Relaxed structures from a DFT study of Sn on Zn's site at the threading edge (a-type) dislocation in ZnO (P63mc)

They can include metastable forms and reference structures, such as a clean host or a free molecule. Learned potentials proposed many of the starting structures, and made any amorphous part.

The defect in the dipole's cell (O340SnZn339, charge +1, net moment 1 μB), relaxed in r2SCAN:
680
Lattice="27.3351 0 0 1.646 28.0585 -0.0001 0 0 10.4225" pbc="T T T"
Zn 19.636 0.194 0.014
Zn 23.021 0.224 0.001
Zn 16.253 0.276 0
Zn 21.316 14.1 0.004
Zn 19.794 16.973 0.012
Zn 22.834 16.954 0.009
Zn 24.083 20.135 0.01
Zn 18.532 20.154 0.012
Zn 27.091 20.344 0
Zn 15.522 20.356 0.001
Zn 24.937 22.945 0.038
Zn 17.635 22.98 0.038
Zn 28.293 23.123 0
Zn 14.302 23.158 0.001
Zn 19.541 25.547 0.033
Zn 23.025 25.525 0.033
Zn 26.452 25.697 0.008
Zn 16.122 25.757 0.007
Zn 21.315 19.612 0.214
O 11.97 8.847 1.946
O 3.353 8.879 1.94
O 9.126 9.226 1.931
O 6.187 9.269 1.922
O 1.617 11.696 1.944
O 13.694 11.681 1.948
O 4.566 12 1.932
O 10.746 11.969 1.937
O 7.668 12.12 1.938
O 27.35 14.518 1.948
O 3.008 14.775 1.944
O 12.297 14.758 1.947
O 6.094 14.922 1.946
O 9.229 14.915 1.947
O 16.258 0.248 1.992
O 19.637 0.163 2.001
O 23.017 0.192 1.991
O 26.455 0.336 1.984
O 12.829 0.445 1.987
O 2.574 0.522 1.98
O 9.401 0.638 1.986
O 6.005 0.665 1.984
O 17.963 2.915 1.983
O 21.326 2.885 1.982
O 24.708 2.94 1.977
O 14.579 3.032 1.979
O 0.802 3.084 1.975
O 11.147 3.243 1.981
O 4.258 3.294 1.979
O 7.703 3.46 1.994
O 19.666 5.635 1.971
O 22.994 5.638 1.97
O 16.337 5.707 1.97
O 26.345 5.721 1.966
O 2.41 5.891 1.964
O 12.972 5.859 1.968
O 9.53 6.145 1.979
O 5.876 6.201 1.979
O 21.325 8.439 1.961
O 18.147 8.49 1.96
O 24.508 8.491 1.958
O 15.014 8.635 1.955
O 27.648 8.644 1.952
O 19.771 11.306 1.958
O 22.871 11.302 1.957
O 25.942 11.449 1.952
O 16.705 11.454 1.954
O 21.316 14.131 1.957
O 24.358 14.245 1.952
O 18.281 14.263 1.955
O 15.288 14.519 1.95
O 22.804 17.022 1.955
O 19.829 17.052 1.96
O 25.757 17.335 1.953
O 16.873 17.353 1.956
O 1.432 17.571 1.954
O 13.864 17.568 1.956
O 4.516 17.717 1.953
O 10.791 17.713 1.955
O 7.657 17.764 1.954
O 21.333 19.994 2.045
O 18.56 20.187 1.965
O 24.071 20.159 1.961
O 15.546 20.366 1.964
O 27.072 20.352 1.961
O 2.861 20.481 1.96
O 6.049 20.55 1.96
O 12.432 20.487 1.962
O 9.253 20.552 1.961
O 21.269 22.76 2.007
O 17.746 22.936 2.018
O 24.819 22.896 2.018
O 14.333 23.142 1.983
O 28.262 23.102 1.982
O 4.304 23.236 1.973
O 7.648 23.288 1.971
O 10.983 23.257 1.975
O 19.59 25.52 2.013
O 22.972 25.495 2.013
O 16.15 25.718 1.996
O 26.421 25.651 1.995
O 2.538 25.838 1.982
O 12.727 25.912 1.985
O 5.955 25.972 1.979
O 9.34 25.998 1.98
Zn 16.242 2.143 2.601
Zn 19.637 2.058 2.606
Zn 23.031 2.085 2.602
Zn 26.458 2.223 2.597
Zn 12.813 2.337 2.597
Zn 2.577 2.41 2.594
Zn 9.378 2.536 2.596
Zn 6.014 2.561 2.595
Zn 17.984 4.795 2.597
Zn 21.332 4.765 2.598
Zn 24.689 4.82 2.594
Zn 14.621 4.912 2.593
Zn 0.747 4.96 2.59
Zn 11.198 5.121 2.593
Zn 4.198 5.169 2.593
Zn 7.697 5.367 2.596
Zn 19.721 7.502 2.599
Zn 22.932 7.506 2.597
Zn 16.534 7.568 2.596
Zn 26.127 7.579 2.593
Zn 1.92 7.711 2.588
Zn 13.414 7.689 2.591
Zn 4.928 7.906 2.585
Zn 10.393 7.871 2.589
Zn 18.189 10.344 2.598
Zn 21.32 10.293 2.6
Zn 24.456 10.344 2.597
Zn 15.116 10.489 2.591
Zn 27.537 10.496 2.589
Zn 3.21 10.727 2.577
Zn 12.107 10.699 2.58
Zn 6.149 11.094 2.591
Zn 9.164 11.058 2.595
Zn 19.754 13.146 2.601
Zn 22.877 13.142 2.6
Zn 16.69 13.302 2.592
Zn 25.953 13.295 2.59
Zn 1.611 13.548 2.581
Zn 13.698 13.536 2.583
Zn 4.599 13.837 2.588
Zn 10.709 13.809 2.59
Zn 7.659 13.954 2.596
Zn 21.308 15.952 2.612
Zn 18.238 16.098 2.598
Zn 24.398 16.077 2.596
Zn 15.279 16.371 2.59
Zn 27.358 16.368 2.588
Zn 3.028 16.621 2.591
Zn 12.273 16.605 2.592
Zn 6.101 16.768 2.595
Zn 9.207 16.76 2.595
Zn 22.783 18.829 2.62
Zn 19.856 18.866 2.625
Zn 16.97 19.2 2.6
Zn 25.658 19.178 2.598
Zn 1.347 19.423 2.594
Zn 13.942 19.42 2.596
Zn 4.477 19.572 2.592
Zn 7.651 19.62 2.593
Zn 10.821 19.567 2.594
Zn 23.181 21.815 2.636
Zn 19.38 21.874 2.636
Zn 15.971 22.187 2.595
Zn 26.608 22.165 2.591
Zn 2.652 22.334 2.589
Zn 12.624 22.341 2.592
Zn 5.99 22.413 2.59
Zn 9.306 22.414 2.592
Zn 21.276 24.671 2.649
Zn 17.809 24.818 2.62
Zn 24.748 24.775 2.62
Zn 14.384 25.016 2.603
Zn 28.2 24.974 2.602
Zn 4.281 25.109 2.595
Zn 11.009 25.129 2.598
Zn 7.653 25.16 2.596
Zn 19.57 27.43 2.618
Zn 22.983 27.404 2.618
Zn 26.421 27.542 2.606
Zn 16.138 27.612 2.606
Zn 2.54 27.722 2.598
Zn 12.713 27.8 2.599
Zn 5.968 27.856 2.596
Zn 9.341 27.88 2.599
Zn 7.642 8.385 2.769
O 1.912 7.712 4.549
O 4.91 7.904 4.538
O 10.402 7.867 4.546
O 3.215 10.728 4.543
O 12.099 10.695 4.548
O 6.169 11.044 4.538
O 9.141 11.001 4.544
O 1.622 13.542 4.55
O 4.615 13.817 4.546
O 10.692 13.786 4.55
O 7.658 13.93 4.549
O 16.246 2.15 4.591
O 19.637 2.062 4.594
O 23.027 2.095 4.589
O 26.453 2.242 4.583
O 12.818 2.349 4.588
O 2.574 2.428 4.584
O 9.384 2.534 4.591
O 6.01 2.56 4.589
O 17.988 4.804 4.578
O 21.33 4.775 4.578
O 24.684 4.834 4.575
O 14.626 4.922 4.576
O 0.742 4.977 4.572
O 11.199 5.133 4.581
O 4.201 5.185 4.58
O 7.704 5.325 4.597
O 19.721 7.507 4.566
O 22.929 7.512 4.565
O 16.538 7.569 4.562
O 26.121 7.583 4.558
O 13.418 7.687 4.554
O 7.631 8.059 4.602
O 18.185 10.341 4.562
O 21.319 10.294 4.563
O 24.458 10.343 4.56
O 15.109 10.481 4.556
O 27.542 10.49 4.553
O 19.749 13.142 4.562
O 22.881 13.139 4.561
O 16.677 13.29 4.556
O 25.965 13.286 4.554
O 13.685 13.527 4.553
O 21.308 15.942 4.566
O 18.223 16.081 4.557
O 24.409 16.064 4.555
O 15.276 16.366 4.559
O 27.358 16.365 4.557
O 3.034 16.61 4.557
O 12.266 16.593 4.559
O 9.203 16.748 4.558
O 6.104 16.756 4.557
O 19.834 18.821 4.564
O 22.793 18.794 4.558
O 16.992 19.204 4.568
O 25.631 19.186 4.565
O 1.336 19.416 4.567
O 13.952 19.412 4.569
O 4.472 19.566 4.565
O 7.651 19.615 4.565
O 10.824 19.56 4.567
O 19.437 21.919 4.638
O 23.125 21.883 4.638
O 15.986 22.191 4.595
O 26.596 22.173 4.593
O 2.646 22.339 4.581
O 12.632 22.343 4.582
O 5.987 22.417 4.576
O 9.309 22.418 4.577
O 21.278 24.592 4.646
O 17.824 24.823 4.615
O 24.735 24.786 4.614
O 14.394 25.025 4.595
O 28.19 24.988 4.593
O 4.276 25.123 4.584
O 11.014 25.139 4.585
O 7.653 25.171 4.582
O 19.577 27.417 4.613
O 22.976 27.394 4.612
O 16.145 27.621 4.598
O 26.414 27.557 4.596
O 2.534 27.741 4.588
O 12.719 27.808 4.591
O 5.964 27.868 4.586
O 9.342 27.889 4.588
Zn 9.489 6.174 5.149
Zn 5.931 6.253 5.14
Zn 19.636 0.192 5.22
Zn 23.022 0.222 5.214
Zn 16.252 0.274 5.214
Zn 26.461 0.367 5.205
Zn 2.578 0.549 5.2
Zn 12.822 0.47 5.205
Zn 9.398 0.65 5.201
Zn 6.004 0.677 5.2
Zn 17.96 2.939 5.205
Zn 21.328 2.909 5.206
Zn 24.711 2.966 5.199
Zn 0.807 3.11 5.193
Zn 14.574 3.054 5.198
Zn 4.265 3.321 5.189
Zn 11.14 3.265 5.192
Zn 7.701 3.445 5.193
Zn 19.665 5.646 5.196
Zn 22.997 5.65 5.194
Zn 16.33 5.716 5.188
Zn 26.354 5.73 5.183
Zn 2.432 5.901 5.163
Zn 12.954 5.866 5.171
Zn 21.325 8.435 5.199
Zn 18.145 8.484 5.198
Zn 24.509 8.485 5.196
Zn 15.013 8.624 5.192
Zn 27.647 8.633 5.189
Zn 11.977 8.84 5.186
Zn 3.34 8.876 5.183
Zn 6.193 9.229 5.193
Zn 9.103 9.177 5.201
Zn 19.766 11.29 5.206
Zn 22.876 11.287 5.205
Zn 16.693 11.437 5.198
Zn 25.953 11.433 5.197
Zn 1.623 11.685 5.186
Zn 13.685 11.668 5.189
Zn 10.729 11.944 5.188
Zn 4.579 11.979 5.185
Zn 7.668 12.101 5.196
Zn 21.316 14.098 5.215
Zn 18.259 14.232 5.206
Zn 24.378 14.217 5.205
Zn 15.269 14.504 5.192
Zn 27.368 14.505 5.19
Zn 12.278 14.74 5.193
Zn 3.025 14.759 5.191
Zn 6.099 14.911 5.196
Zn 9.221 14.903 5.197
Zn 19.801 16.979 5.227
Zn 22.83 16.957 5.225
Zn 16.855 17.342 5.199
Zn 25.773 17.327 5.198
Zn 1.446 17.558 5.201
Zn 13.848 17.553 5.202
Zn 4.523 17.71 5.201
Zn 10.783 17.704 5.203
Zn 7.656 17.759 5.202
Zn 24.059 20.14 5.221
Zn 18.562 20.164 5.222
Zn 27.076 20.346 5.212
Zn 15.539 20.357 5.213
Zn 2.863 20.48 5.206
Zn 12.428 20.484 5.207
Zn 6.049 20.552 5.204
Zn 9.252 20.554 5.205
Zn 21.283 22.685 5.246
Zn 24.84 22.916 5.218
Zn 17.731 22.951 5.218
Zn 28.267 23.118 5.211
Zn 14.329 23.153 5.212
Zn 4.305 23.25 5.204
Zn 7.648 23.3 5.203
Zn 10.982 23.267 5.205
Zn 19.583 25.534 5.232
Zn 22.982 25.512 5.232
Zn 16.14 25.743 5.219
Zn 26.432 25.681 5.219
Zn 2.543 25.863 5.207
Zn 12.722 25.929 5.208
Zn 5.957 25.99 5.203
Zn 9.339 26.012 5.204
Zn 21.322 19.628 5.414
O 9.125 9.226 7.142
O 6.187 9.269 7.133
O 4.566 12 7.143
O 10.746 11.969 7.148
O 7.668 12.12 7.149
O 16.258 0.249 7.207
O 19.637 0.165 7.211
O 23.017 0.194 7.206
O 26.455 0.336 7.195
O 12.829 0.445 7.198
O 2.574 0.522 7.191
O 9.401 0.638 7.197
O 6.005 0.665 7.195
O 17.963 2.916 7.194
O 21.326 2.886 7.193
O 24.708 2.941 7.189
O 14.579 3.032 7.191
O 0.802 3.084 7.186
O 11.147 3.243 7.192
O 4.258 3.294 7.19
O 7.703 3.46 7.205
O 19.666 5.635 7.182
O 22.994 5.639 7.181
O 16.337 5.708 7.181
O 26.346 5.721 7.177
O 2.41 5.891 7.175
O 12.972 5.859 7.179
O 9.53 6.145 7.19
O 5.876 6.201 7.19
O 21.325 8.439 7.172
O 18.146 8.49 7.171
O 24.508 8.491 7.169
O 15.013 8.635 7.167
O 27.649 8.644 7.163
O 11.97 8.847 7.157
O 3.353 8.879 7.151
O 19.771 11.306 7.169
O 22.871 11.302 7.168
O 25.942 11.449 7.163
O 16.705 11.454 7.165
O 1.617 11.696 7.155
O 13.693 11.681 7.158
O 21.317 14.13 7.169
O 24.358 14.245 7.163
O 18.281 14.263 7.165
O 15.287 14.518 7.161
O 27.35 14.518 7.159
O 3.008 14.775 7.155
O 12.297 14.758 7.158
O 6.094 14.922 7.157
O 9.228 14.915 7.158
O 22.804 17.025 7.172
O 19.829 17.052 7.175
O 25.759 17.334 7.164
O 16.871 17.351 7.167
O 1.433 17.57 7.165
O 13.863 17.567 7.167
O 4.517 17.717 7.164
O 10.791 17.712 7.166
O 7.656 17.764 7.165
O 21.331 19.991 7.237
O 18.557 20.177 7.176
O 24.071 20.153 7.172
O 15.544 20.364 7.175
O 27.073 20.351 7.173
O 2.862 20.48 7.17
O 6.049 20.55 7.17
O 12.431 20.486 7.172
O 9.253 20.552 7.172
O 17.748 22.934 7.201
O 24.818 22.896 7.199
O 14.335 23.14 7.194
O 28.259 23.1 7.191
O 4.304 23.236 7.183
O 7.648 23.288 7.182
O 10.983 23.257 7.185
O 19.591 25.518 7.236
O 22.974 25.495 7.235
O 16.151 25.717 7.209
O 26.422 25.651 7.208
O 2.538 25.837 7.193
O 12.727 25.912 7.196
O 5.955 25.972 7.189
O 9.34 25.997 7.191
O 21.278 22.725 7.273
Zn 23.133 21.834 7.7
Zn 19.422 21.887 7.706
Zn 16.242 2.144 7.812
Zn 19.637 2.058 7.815
Zn 23.031 2.087 7.812
Zn 26.458 2.223 7.807
Zn 12.813 2.337 7.808
Zn 2.577 2.409 7.805
Zn 9.378 2.536 7.807
Zn 6.014 2.561 7.806
Zn 17.984 4.796 7.808
Zn 21.332 4.766 7.809
Zn 24.689 4.821 7.805
Zn 14.62 4.912 7.804
Zn 0.747 4.96 7.801
Zn 11.198 5.121 7.804
Zn 4.198 5.169 7.804
Zn 7.697 5.367 7.807
Zn 19.721 7.502 7.81
Zn 22.932 7.506 7.809
Zn 16.534 7.568 7.807
Zn 26.127 7.579 7.805
Zn 1.921 7.711 7.799
Zn 13.413 7.689 7.802
Zn 4.928 7.906 7.796
Zn 10.393 7.871 7.8
Zn 18.188 10.344 7.81
Zn 21.321 10.293 7.811
Zn 24.457 10.344 7.808
Zn 15.115 10.489 7.802
Zn 27.537 10.496 7.8
Zn 3.21 10.727 7.788
Zn 12.107 10.699 7.791
Zn 6.149 11.094 7.802
Zn 9.164 11.058 7.806
Zn 19.754 13.146 7.812
Zn 22.878 13.142 7.811
Zn 16.69 13.301 7.803
Zn 25.953 13.295 7.801
Zn 1.612 13.548 7.792
Zn 13.697 13.535 7.794
Zn 4.6 13.837 7.8
Zn 10.709 13.809 7.801
Zn 7.659 13.954 7.807
Zn 21.308 15.951 7.821
Zn 18.236 16.097 7.807
Zn 24.399 16.077 7.806
Zn 15.277 16.37 7.8
Zn 27.359 16.368 7.799
Zn 3.028 16.621 7.802
Zn 12.273 16.605 7.803
Zn 6.102 16.768 7.806
Zn 9.206 16.76 7.807
Zn 22.779 18.835 7.834
Zn 19.859 18.869 7.837
Zn 16.968 19.199 7.808
Zn 25.657 19.179 7.807
Zn 1.347 19.423 7.804
Zn 13.941 19.42 7.806
Zn 4.477 19.572 7.803
Zn 7.651 19.62 7.804
Zn 10.821 19.567 7.805
Zn 15.983 22.187 7.79
Zn 26.595 22.166 7.786
Zn 2.65 22.334 7.796
Zn 12.627 22.34 7.799
Zn 5.989 22.412 7.8
Zn 9.307 22.414 7.801
Zn 21.278 24.639 7.773
Zn 17.808 24.806 7.819
Zn 24.749 24.764 7.819
Zn 14.384 25.014 7.811
Zn 28.2 24.972 7.81
Zn 4.281 25.109 7.805
Zn 11.009 25.128 7.808
Zn 7.653 25.16 7.806
Zn 19.571 27.427 7.82
Zn 22.982 27.403 7.82
Zn 26.422 27.541 7.814
Zn 16.138 27.61 7.814
Zn 2.54 27.721 7.808
Zn 12.713 27.799 7.809
Zn 5.968 27.856 7.806
Zn 9.341 27.879 7.81
Zn 7.642 8.385 7.98
O 4.91 7.904 9.75
O 6.169 11.043 9.749
O 16.249 2.149 9.802
O 19.637 2.06 9.805
O 23.024 2.095 9.8
O 26.453 2.246 9.794
O 2.575 2.43 9.795
O 12.817 2.352 9.799
O 9.384 2.536 9.802
O 6.011 2.561 9.8
O 17.988 4.804 9.789
O 21.33 4.775 9.789
O 24.683 4.834 9.786
O 14.627 4.922 9.788
O 0.742 4.978 9.783
O 11.199 5.134 9.792
O 4.202 5.186 9.791
O 7.704 5.326 9.809
O 19.721 7.507 9.777
O 22.929 7.512 9.776
O 16.538 7.569 9.773
O 26.12 7.583 9.77
O 1.912 7.712 9.76
O 13.418 7.686 9.765
O 10.401 7.867 9.757
O 7.631 8.059 9.813
O 18.185 10.341 9.773
O 21.32 10.295 9.775
O 24.458 10.343 9.771
O 15.109 10.48 9.767
O 27.542 10.489 9.764
O 3.216 10.727 9.754
O 12.098 10.694 9.759
O 9.14 11 9.755
O 19.749 13.143 9.774
O 22.88 13.14 9.773
O 16.675 13.289 9.767
O 25.965 13.285 9.765
O 1.623 13.541 9.761
O 13.684 13.525 9.764
O 4.616 13.816 9.758
O 10.691 13.785 9.761
O 7.658 13.929 9.76
O 21.308 15.945 9.776
O 18.217 16.077 9.767
O 24.412 16.062 9.765
O 15.27 16.362 9.77
O 27.363 16.362 9.768
O 3.037 16.608 9.768
O 12.262 16.59 9.77
O 9.201 16.747 9.769
O 6.105 16.755 9.768
O 19.82 18.822 9.781
O 22.799 18.8 9.778
O 16.971 19.197 9.779
O 25.647 19.182 9.776
O 1.346 19.412 9.778
O 13.939 19.409 9.78
O 4.477 19.564 9.776
O 7.651 19.614 9.776
O 10.819 19.558 9.778
O 23.284 21.932 9.781
O 19.284 21.961 9.784
O 15.946 22.191 9.798
O 26.637 22.173 9.796
O 2.66 22.337 9.789
O 12.617 22.341 9.79
O 5.991 22.417 9.786
O 9.305 22.418 9.787
O 17.803 24.83 9.822
O 24.757 24.795 9.822
O 14.385 25.028 9.805
O 28.199 24.992 9.803
O 4.279 25.124 9.795
O 11.01 25.14 9.796
O 7.653 25.172 9.793
O 19.583 27.407 9.821
O 22.969 27.383 9.821
O 16.143 27.63 9.808
O 26.416 27.567 9.806
O 2.536 27.744 9.798
O 12.718 27.812 9.801
O 5.965 27.87 9.797
O 9.341 27.89 9.799
O 21.279 24.503 9.867
Zn 26.464 0.373 10.417
Zn 12.819 0.475 10.417
Zn 2.58 0.552 10.412
Zn 6.004 0.679 10.411
Zn 9.397 0.652 10.413
Zn 17.962 2.94 10.417
Zn 21.326 2.911 10.418
Zn 24.71 2.966 10.41
Zn 0.808 3.112 10.404
Zn 14.575 3.054 10.409
Zn 4.265 3.322 10.401
Zn 11.14 3.267 10.404
Zn 7.7 3.446 10.405
Zn 19.665 5.646 10.407
Zn 16.33 5.716 10.4
Zn 22.996 5.65 10.405
Zn 26.354 5.73 10.394
Zn 2.433 5.902 10.375
Zn 12.954 5.866 10.382
Zn 9.489 6.174 10.36
Zn 5.932 6.253 10.351
Zn 21.325 8.436 10.411
Zn 18.145 8.484 10.409
Zn 24.509 8.485 10.407
Zn 15.013 8.623 10.403
Zn 27.647 8.632 10.401
Zn 11.977 8.839 10.398
Zn 3.34 8.876 10.394
Zn 6.193 9.228 10.405
Zn 9.103 9.177 10.412
Zn 19.766 11.29 10.417
Zn 22.875 11.287 10.416
Zn 16.693 11.436 10.41
Zn 25.953 11.432 10.408
Zn 1.623 11.684 10.398
Zn 13.684 11.667 10.4
Zn 10.729 11.943 10.399
Zn 4.58 11.978 10.397
Zn 7.668 12.101 10.408
Zn 18.257 14.23 10.418
Zn 24.379 14.216 10.416
Zn 15.266 14.501 10.403
Zn 27.369 14.503 10.402
Zn 12.277 14.738 10.405
Zn 3.025 14.757 10.403
Zn 6.1 14.91 10.408
Zn 9.221 14.902 10.409
Zn 16.847 17.335 10.411
Zn 25.778 17.322 10.41
Zn 1.449 17.555 10.412
Zn 13.843 17.55 10.413
Zn 4.525 17.709 10.413
Zn 10.78 17.703 10.414
Zn 7.655 17.759 10.413
Zn 2.87 20.48 10.418
Zn 12.42 20.484 10.42
Zn 6.051 20.553 10.415
Zn 9.249 20.554 10.416
Sn 21.284 22.511 10.383
Zn 4.313 23.252 10.416
Zn 7.648 23.301 10.414
Zn 10.974 23.27 10.417
Zn 2.55 25.868 10.419
Zn 12.715 25.934 10.419
Zn 5.958 25.993 10.414
Zn 9.337 26.014 10.415
